Calculations on an isolated pair of neutral Ru and In atoms (lowest electronic state found, the interaction energy over the bare nuclei's repulsion) with scalar-relativistic r²SCAN (remark: not checked against measurements) yield a screening function at an interatomic distance of 0.35 Å of 0.0954, a screening function at an interatomic distance of 0.4 Å of 0.0748, a screening function at an interatomic distance of 0.45 Å of 0.0604, a screening function at an interatomic distance of 0.5 Å of 0.0497, a screening function at an interatomic distance of 0.6 Å of 0.0341 and a screening function at an interatomic distance of 0.7 Å of 0.0229.

With one-shot HSE06 on r²SCAN+rVV10 orbitals and geometries, we obtain for a freestanding Hf0.5Zr0.5O2 membrane with (110) faces and 8 cation layers, derived from the monoclinic P21/c polymorph (cations ordered in alternating Hf and Zr planes, 5 H2O per surface, in-plane cell area 38 Å²) (remark: not checked against measurements) a relative energy (references: bulk monoclinic P21/c and free H2O, 0 K) of -190.9 meV per cation and a bulk energy difference ΔE, parent phase minus monoclinic (P21/c) phase of 0.1 meV per cation.

Calculations on gaseous Mo(CO)(NH3) (name: ammine(carbonyl)molybdenum) with binary-encounter-Bethe (BEB) theory on Hartree-Fock orbitals with an ωB97M-V threshold (remark: not checked against measurements; Hartree-Fock's electronic state may differ from DFT's) yield a total electron ionization cross section at 8 eV of 0.688 Å², a total electron ionization cross section at 10 eV of 1.55 Å², a total electron ionization cross section at 12 eV of 2.60 Å², a total electron ionization cross section at 15 eV of 4.00 Å², a total electron ionization cross section at 20 eV of 6.28 Å² and a total electron ionization cross section at 30 eV of 9.52 Å².

Calculations on an O atom (bonded to 1 In and 2 Ga; 3.42 Å from the defect) at interstitial H (charge +1; as a hydroxyl; nearest metals Ga at 2.5 Å, Ga at 2.7 Å, In at 2.8 Å, Ga at 3.3 Å and Ga at 3.9 Å) in low-density a-InGaZnO4 (ρ = 4.75 g/cm³) with HSE06 on r²SCAN geometries (remark: such values missed their lab check; a learned potential made the glass; includes a lasting rearrangement of the glass) yield a C_Q(¹⁷O) of 7.24 MHz.

Calculations on a two-atom system of uncharged Rb and Bi in free space (head-on approach along the lowest potential curve found, at the stated c.m. energy) with scalar-relativistic Hartree-Fock (remark: not checked against measurements; lacks spin-orbit coupling, which matters here) yield a classical turning point at 1 eV of 2.799 Å, a classical turning point at 3 eV of 2.462 Å, a classical turning point at 10 eV of 1.998 Å, a classical turning point at 30 eV of 1.638 Å and a classical turning point at 100 eV of 1.282 Å.

With r²SCAN+rVV10//rev-vdW-DF2, we obtain for SiClN(CH3)2* → N(CH3)2* + SiCl* over the Si-terminated (011) facet of IrSi (b < a < c) (remark: the same calculation in rev-vdW-DF2 missed its lab check) an ETS − EIS, with the adsorbed reactant as initial state of 0.81 eV.

Calculations on MoO2Cl2 adsorbed on a full inhibitor layer of (dimethylamino)trimethylsilane (bound by SiMe3(NMe2) + H* → SiC3H9* + C2H7N; 2.5 per nm²) on a-HfO2 (6.7 OH/nm²) (1.19 nm² surface unit cell, gas-phase pressure of 10 Pa) with transition-state theory on HSE06-D3(BJ)//r²SCAN+rVV10 (remark: not checked against measurements; one patch of a glass that a learned potential made; with estimated vibrations) yield a log10 of the equilibrium fractional coverage of the molecular (non-dissociated) precursor state at 400 °C, ignoring its reactions of -3.3.

With LAK on r²SCAN geometries, we obtain for a Zn atom (bonded to 4 O; 3.51 Å from the defect) at an O vacancy (charge +2; the missing O was bonded to 2 In, 1 Ga and 1 Zn; nearest metals In at 2.3 Å, In at 2.3 Å, Zn at 2.5 Å, Ga at 2.9 Å and In at 3.3 Å) in amorphous In-Ga-Zn oxide (In:Ga:Zn = 5:1:3) (remark: such values missed their lab check; a learned potential made the glass; the structure isn't a minimum in HSE06; includes a lasting rearrangement of the glass) a ⁶⁷Zn NQCC (C_Q) of 37.0 MHz.